formula, symmetry, case, functional, remark, result
HfAl₄C₄, P6₃mc, -, DFT-r2SCAN, -, bulk modulus 188 GPa
BiCuW₂O₈, P2/c, -, HSEsol, -, formation energy -1.76 eV per atom
RhPdAuIn₂(511), Cmmm, -, DFT-r2SCAN, "on (511), next to Au and Rh", energy of H2's fragments side by side in r2SCAN -0.62 eV
Ba4Cu3O6(CO3), Imm2, "ion: O, by: vacancy, directions: 3", "a search for hops corrected in HSE06 (with a learned potential, which alone relaxed some or all structures)", -, "migration barrier for O by vacancies in all three directions, by HSE06 0.68 eV"
KCa₄Fe₂TiSbO₁₁, P2₁, -, DFT-r2SCAN, -, formation energy -2.58 eV per atom
CaTaSbO₆, Pna2₁, -, DFT-r2SCAN, -, bulk modulus 139 GPa
OsSi₂P₄, Pc, -, an optimally tuned hybrid (PBE-based), -, tuned share of exact exchange at short range 9.7 %; spread of the Wannier function that it's tuned on 2.38 Å²
Zr₂Hg₄In₂N, P3̄m1, -, r²SCAN+rVV10, -, volume 20.6 Å³ per atom